Crystal, System, Functional, Ground-state q_Bader(O) [e], Change in O Bader charge relative to the perfect crystal [e]
alpha-quartz O₂Si, "Oᵢ-Hf_Si pair, charge -2, atom: O with 1 Si at 1.70 Å and 1 Hf at 2.01 Å, part of the defect", r²SCAN, -1.47, 0.15